Computed values

## Si(CH3)2(OC(CF3)(CHC(CF3)(O))) adsorbed on the Ru(0001) surface
rev-vdW-DF2 results
shortest bond from adsorbate Si to surface Ru: 2.40 Å
shortest bond from adsorbate H to surface Ru: 2.01 Å
shortest bond from adsorbate O to surface Ru: 2.15 Å
shortest bond from adsorbate C to surface Ru: 2.11 Å
longest C-Si bond length within the adsorbate: 1.91 Å
Si-O bond length within the adsorbate: 1.82 Å

## cyclo[C(CH2CH3)(SiH2)CHCHCHCH] adsorbed on RuSi(110) (CsCl structure) with mixed Ru/Si termination
rev-vdW-DF2 results
shortest bond from adsorbate Si to surface Ru: 2.40 Å
shortest bond from adsorbate Si to surface Si: 2.63 Å
shortest bond from adsorbate H to surface Ru: 1.75 Å
shortest bond from adsorbate C to surface Ru: 2.26 Å
longest C-C bond length within the adsorbate: 1.57 Å
C-Si bond length within the adsorbate: 1.97 Å